Computed values

zinc-blende ZnSe (F-43m, no. 216), substitutional Sc on the Zn site, defect charge of +1 / r²SCAN / average Bader charge of 4 Se atoms 2.6 Å from the defect center: -0.95 e / average Bader charge of 12 Zn atoms 4.1 Å from the defect center: 0.80 e